Calculated properties

We ran PBEsol+DMFT on TiVN2 (space group R-3m) (-1.5% biaxial strain in the (0001) plane) and found that its calculated band gap is 0.00 eV.
When orthorhombic Ag2MgTeSe4 (space group Cmmm) is calculated with r²SCAN, the calculated band gap is 0.00 eV.
We ran LAK on orthorhombic PbPd (space group Cmcm) and found that its calculated band gap is 0.00 eV.
When monoclinic CaSeO3 (space group P21/c) (-1.5% (010) biaxial strain) is calculated with r2SCANh, the calculated band gap is 5.60 eV.
We ran HSE06+D3 on C4H4N8O2 (space group P21/c) (+1.2% uniaxial strain along [001]) and found that its calculated band gap is 3.51 eV.
Measurements on WTe2 (1T') find a band gap of 0.06 eV (monolayer, film, epitaxial, approximate, spin-orbit gap, STS and ARPES). We ran HSE06 on hexagonal WTe2 (space group P-6m2) and found that its calculated band gap is 1.38 eV.
When tetragonal ZrHf3O8 (space group P-4m2) (-3% (001) biaxial strain) is calculated with HSE06@PBE, the calculated band gap is 6.44 eV.
We ran r²SCAN on monoclinic IrSi2 (space group C2/m) (lattice fixed to that of IrGe2) and found that its calculated band gap is 0.00 eV.
We ran vdW-DF on AlTeF (space group P-1) and found that its calculated band gap is 2.03 eV.
We ran GAM on rhombohedral Sc2SbSe (space group R-3m) and found that its calculated band gap is 0.00 eV.
When tetragonal In6AgNiPd4 (space group I4/mmm) is calculated with HSE06, the calculated band gap is 0.00 eV.
When gamma-In4Au9 (+1.5% (001) biaxial strain) is calculated with PBEsol, the calculated band gap is 0.00 eV.
We ran HISS+SOC on tetragonal AlIn2P3 (space group I4/mmm) (lattice fixed to that of In2AlAs3) and found that its calculated band gap is 0.00 eV.
When trigonal Sn4CuCo3 (space group P3m1) is calculated with r2SCAN+rVV10, the calculated band gap is 0.00 eV.
We ran HSE06+D3(BJ) on triclinic C12H16Cl2CuN4O8 (space group P-1) and found that its calculated band gap is 4.05 eV.
We ran PBEsol on monoclinic MoSr3O6 (space group P21/c) (4 GPa) and found that its calculated band gap is 2.38 eV.
We ran rev-vdW-DF2 on hexagonal GaTlSeTe (space group P-6m2) (-4.5% (0001) biaxial strain) and found that its calculated band gap is 0.00 eV.
When rhombohedral C4Cl3CoO4Pb (space group R3) is calculated with HSE06+D3, the calculated band gap is 3.50 eV.
We ran HSEsol on tetragonal CaBa3Te4 (space group P4/mmm) and found that its calculated band gap is 2.14 eV.
We ran PBEsol+SOC on rhombohedral TmAgS2 (space group R-3m) (lattice fixed to that of KTmS2) and found that its calculated band gap is 0.00 eV.
When cubic IrUSb (space group F-43m) is calculated with HSE06, the calculated band gap is 0.00 eV.
When FeSn4 (space group P4/mcc) (+1.5% biaxial strain in the (001) plane, other dimensions held) is calculated with HSE06, the calculated band gap is 0.00 eV.
We ran PBEsol on orthorhombic Pt2PdCo3 (space group Amm2) (ferromagnetic) and found that its calculated band gap is 0.00 eV.
When In2NP (space group Cm) is calculated with LDA, the calculated band gap is 0.00 eV.